BN [F-43m], Ge on N's site at the coherent twin boundary on (111), a rotation twin, charge -1; r2SCAN (remark: not checked against measurements); dopant segregation energy at the site closest to the fault plane, taken from the side of the polar fault with the lower dopant energy, negative values meaning segregation is favored: -0.152 eV
titanium nitride TiN [Fm-3m], Sc on Ti's site at the coherent twin boundary through the cations on (111); PBEsol on r²SCAN geometries (remark: not checked against measurements); E_seg at the site nearest the fault plane, negative for binding: 0.118 eV; ΔE_seg (most favorable site near the fault, negative = segregation favored): -0.044 eV
Ir [Fm-3m], Hf on Ir's site at the top of the slip by 1/6[11-2] on (111); r2SCAN (remark: not checked against measurements); E_seg at the site nearest the fault plane, negative for binding: -0.204 eV; Δγ per 1% of sites (dilute random solution estimate): -16.3 mJ/m²
gallium nitride GaN [F-43m], Bi on N's site at the intrinsic stacking fault on (111), in the q = 0 charge state; HSE06 on r²SCAN geometries (remark: not checked against measurements); E_seg at the site nearest the fault plane, negative for binding: 0.147 eV; ΔE_seg (most favorable site near the fault, negative = segregation favored): -0.040 eV